(10-11) Y3CuSiS7 surface (P63, No. 173)
functional: r2SCAN
remark: may be polar
E_surf: 0.83 J m-2

SrCa3Mn8O16 (Pm, No. 6)
functional: r2SCAN+U
formation enthalpy: -2.41 eV per atom